Computed values

Task: estimate the SCAN+rVV10 result for Ba3SrIn4P4 (space group I4mm) (remark: doubtful: it includes the strain energy of another functional's geometry).
Answer: ΔE_mix vs. P4/nmm SrInP and P4/nmm BaInP 10.26 meV atom⁻¹